[scalar-relativistic ωB97M-V] an isolated pair of neutral Si and Cu atoms, lowest electronic state found, classical scattering by the repulsive part of the potential, by centre-of-mass energy (remark: not checked against measurements): momentum-transport cross section for collisions at 100 eV = 2.85 Å², momentum-transport cross section for collisions at 300 eV = 1.75 Å², momentum-transport cross section for collisions at 1000 eV = 0.879 Å², momentum-transport cross section for collisions at 3000 eV = 0.408 Å²
[PBE0-D3(BJ)] gas-phase reaction AlH3(SMe2) → AlH3 + Me2S: Al-L bond length in the reactant (L = leaving ligand, bound through S) = 2.438 Å, Σ(Wiberg-Mayer bond orders) to the leaving ligand = 0.52, relaxed force constant of the cleaved bond, before cleavage = 76 N/m, Q_Bader(L), L = leaving ligand, reactant geometry = 0.02 e, vertical bond dissociation energy, electronic energy only = 117 kJ mol⁻¹
[DD-PBE0 on HSE06 geometries] rutile SnO2 (P42/mnm), Mg on Sn's site, charge -1, spin 1/2, about Cs symmetry, nucleus: Sn with 6 O at 1.99 to 2.17 Å, 2.17 Å from the atom with the most spin (remark: the isotropic part lacks core polarization): ¹¹⁹Sn isotropic hyperfine parameter = 106 MHz, axial component b of the tin-119 hyperfine tensor (A∥ = A_iso + 2b) = 5.98 MHz
[PBE0-D3(BJ)//ωB97X-D3(BJ)] precursor complex in the gas-phase ligand metathesis of Rh(CH2CHCH2)3 with Al(CH3)2Cl giving Rh(CH2CHCH2)2Cl and Al(CH2CHCH2)(CH3)2, spin multiplicity 1 (remark: not checked against measurements): relative enthalpy ΔH at 298 K (isolated reactants taken as zero) = -50.3 kJ mol⁻¹
[ωB97M-V/SMD//B3LYP-D4] Si–Si bond scission by OH⁻ in water for the silicon model cluster Si(OH)2F–SiH3, 3 additional explicit water molecules, 1 M etchant, associative mechanism (remark: this method missed its lab check): E_elec(RC) rel. to isolated reactants = -101.6 kJ mol⁻¹, Eel(TS1, Si-O formation) − Eel(separated reactants) = -52.2 kJ mol⁻¹, electronic energy ΔE of the first intermediate (an adduct) with the separated reactants as zero = -102.5 kJ mol⁻¹, electronic energy at the second saddle point (breaking Si···Si bond) with the separated reactants taken as zero = -71.0 kJ mol⁻¹, electronic energy of the bond-cleaved second intermediate (new substituent at the center) measured from the reactants at infinite separation = -92.3 kJ mol⁻¹, E_elec(TS3, H transfer) − ΣE_elec(isolated reactants) = -81.8 kJ mol⁻¹
[PBEsol] polar orthorhombic (Pca21) Hf0.5Zr0.5O2 with Y on 12.5% of the cation sites and Nb on 12.5% of the cation sites, stress-free, one quasi-random Hf12Zr12Y4Nb4O64 cell (remark: not checked against measurements): K_VRH = 193 GPa, Hill shear modulus, GH = 99 GPa
[ωB97M-V/C-PCM//B3LYP-D4 with no outer waters] formation of dissolved [Zn(SO4)(H2O)5] from [Zn(H2O)6]²⁺ and SO4²⁻ in water with release of H2O, ligand, in any protonation state: sulfate (remark: the same calculation in ωB97M-V/SMD missed its lab check): log10 of the stability constant at 25 °C = 15.3
[rev-vdW-DF2] cementite-type Pd3P: highest phonon wavenumber, LO-TO splitting not included = 397 cm-1, ZPE = 0.031 eV atom⁻¹, vibrational contribution to the molar entropy at 298 K, per mole of formula units = 144.4 J/(mol K)
[HISS] an O vacancy with added S near the interface of amorphous HfO2 on amorphous In2O3, 2.0 Å into the amorphous HfO2 from interface 1 (remark: one site in one model; not checked against measurements): energy gain on capture of a free S atom (positive if bound) without change of the charge state 0 = 4.25 eV
[ωB97M-V without VV10//ωB97X-D3(BJ)] gaseous SiH2(NCMe), name: (acetonitrile)dihydridosilicon: dipole moment μ = 7.50 D
[PBEsol + dilute-defect thermodynamics] orthorhombic LuSi (Cmcm, no. 63), 0.2 at.% Lu-rich (remark: the same calculation in r2SCAN missed its lab check on diffusion in compounds): sum of effective vacancy formation and migration energies for Lu vacancy diffusion along b at 300 °C = 6.96 eV, Ea^eff (Lu_i, b axis, 300 °C), formation + migration = 6.33 eV, Ea^eff (Si_i, b axis, 300 °C), formation + migration = 6.49 eV
[r²SCAN-D4/SMD//B3LYP-D4] Si–N bond cleavage in SiH3-NHSiH3 (H-rich nitride or polysilazane model cluster) via acidic hydrolysis with aqueous H3O⁺, 3 additional explicit water molecules, 1 M etchant, associative mechanism (remark: this method missed its lab check; the change with temperature is unreliable; rough, as its top isn't a saddle; ωB97M-V's Si-N barriers are far below those from measured etch rates): log₁₀(k_TST/s⁻¹) per bond (80 °C, [etchant] = 1 M) = 5.4, log₁₀(k_TST/s⁻¹) per bond (160 °C, [etchant] = 1 M) = 5.5